- aqueous cleavage of the Si-P bond of SiH2(OH)-PH2 (a cluster model of phosphorus-doped silicon) by water (helped by NH3), explicit solvation by 3 further H2O, 1 mol dm⁻³ etchant, by an associative mechanism: PBE0-D3(BJ)/SMD//B3LYP-D4 (remark: this method missed its lab check; the change with temperature is unreliable) common logarithm of the transition-state theory (TST) rate per bond per second in 1 molar etchant at 80 °C 4.8
- the aqueous cleavage of the Si-H bond of SiH3-H by OH⁻ with N(CH3)4⁺, 3 further explicit waters, etchant at 1 mol/L, its parts already together, associative path: PBE0-D3(BJ)/SMD//B3LYP-D4 (remark: this method missed its lab check; the change with temperature is unreliable; rough, as its top isn't a saddle) log10 of the pseudo-first-order Eyring rate constant per bond in s⁻¹ at 80 °C and 1 mol/L preassociated etchant 4.8
- SiF3-NHSiH3 + H2O reaction in aqueous solution (Si–N cleavage, silicon nitride cluster model), microsolvated by 4 additional waters, in pure water, associative channel: r2SCAN-D4/SMD//B3LYP-D4 (remark: this method missed its lab check; the change with temperature is unreliable; rough, as its top isn't a saddle; ωB97M-V's Si-N barriers are far below those from measured etch rates) log10 of the Eyring rate constant per bond (s⁻¹) in pure water at 80 °C 8.4, log10 of the Eyring rate constant per bond (s⁻¹) in pure water at 160 °C 7.6
- breaking of the Al-O bond in a cluster model of Al2O3, Al(OH)2(H2O)-OAl(OH)2(H2O), on reaction with H3PO4 in the aqueous phase, pathway with the entering group first bound to the metal, at 1 M etchant with 3 more explicit waters: PBE0-D3(BJ)/SMD//B3LYP-D4 (remark: this method missed its lab check; the metal has fewer neighbors than in many solids, so may react far more easily than its film; the metal may hold too few waters; ωB97M-V's barriers on metals are below measured ones; forms with a further bridge, which can be much lower, were left out) common logarithm of the transition-state theory (TST) rate per bond per second in 1 molar etchant at 25 °C 5.1